Simulation summary

1. beta-TiCu3: r2SCAN modulus of rigidity 58 GPa, elastic modulus (E) 155 GPa
2. Ba2SnS4 [P21/c]: r2SCAN modulus of rigidity 12 GPa, elastic modulus (E) 33 GPa